Simulation summary

When α-cristobalite SiO2(101) (4.9 single silanols per nm²) with adsorbed OH (undissociated, 0.61 molecules/nm²) is calculated with HSE06-D3//r2SCAN+rVV10 (remark: the same calculation in r2SCAN+rVV10 missed its lab check), the E_ads (negative for stable adsorption) is -0.53 eV.
When Hf(OMe)4 adsorbed on diamond(100)-(2×1), with one H on each dimer atom (undissociated, 0.99 molecules/nm²) is calculated with RPBE-D3//r2SCAN+rVV10 (remark: not checked against measurements; counts from the monomer, though the vapour can be largely dimers), the E_ads (negative for stable adsorption) is -0.56 eV.
When CH3NH2 adsorbed on the (111) facet of NiSi2 with Si as the terminating layer is calculated with RPBE//rev-vdW-DF2 (remark: the same calculation in rev-vdW-DF2 missed its lab check), the adsorption energy (negative values indicate binding) is -0.50 eV and the formation energy w.r.t. CH4(g) + NH3(g) + H2(g) is 0.66 eV.
When benzaldehyde adsorbed on bare θ-TaN(0001), ending in Ta (coverage 1.12 per nm², intact) is calculated with rev-vdW-DF2 (remark: the same calculation in r2SCAN+rVV10 missed its lab check; the surface is metastable, as it has a lower form), the E_ads (negative for stable adsorption) is -5.48 eV.